[transition-state theory on r²SCAN+rVV10] amorphous-phase GeS₂, reaction Ge-S + H2S → Ge-SH + H-S of one molecule with one Ge-S bond, at one 2.15 Å bond picked for a low transition state, with the attacked Ge bonded to 3 S, and the leaving S to 2 Ge at an angle of 105° to the bond (remark: not checked against measurements; a learned potential made the glass; the attacked bond doesn't fully break; no tunnelling or back reaction): common logarithm of the preexponential factor A in s⁻¹ (T = 900 °C, zero-point contribution included) = 13.3
[transition-state theory on r²SCAN+rVV10] amorphous-phase La₂Si₂O₇, reaction Si-O + NH3 → Si-NH2 + H-O of one molecule with one Si-O bond, at one 1.63 Å bond picked for a low transition state, with the attacked Si bonded to 4 O, and the leaving O to 1 Si and 2 La at angles of 100° and 130° to the bond (remark: not checked against measurements; a learned potential made the glass; other bonds change too; the highest of 3 saddles; includes the molecule's move from another atom, where it may react more easily; rough, as the saddle's unstable mode wasn't resolved; no tunnelling or back reaction): common logarithm of the preexponential factor A in s⁻¹ (T = 25 °C, zero-point contribution included) = 13.2, common logarithm of the preexponential factor A in s⁻¹ (T = 400 °C, zero-point contribution included) = 12.8, common logarithm of the preexponential factor A in s⁻¹ (T = 900 °C, zero-point contribution included) = 12.8